methylated a-SiO$_{2}$ (SiOCH model) with 2.8 Si-CH$_{3}$ and 1.4 OH per nm², reaction O-H* + Ru(chd)(CO)3 → O-Ru(CO)3(chd·H)* (Ru(chd)(CO)3 = tricarbonyl(1,3-cyclohexadiene)ruthenium), A = 1.45 nm² per cell by ωB97M-V//r²SCAN+rVV10 (remark: not checked against measurements; one patch of a glass that a learned potential made; the slab may have a lower form) → reaction energy (from the separated reactants to the adsorbed products) -0.49 eV